Computed values

[SCAN+rVV10] Co4Se4Br3Cl (P1, no. 1) (remark: doubtful): me* = 0.68 m_e
[r²SCAN+rVV10] LaPdPb (10-10) (P-62m, no. 189), 13.4 Å thick film: work function = 2.97 eV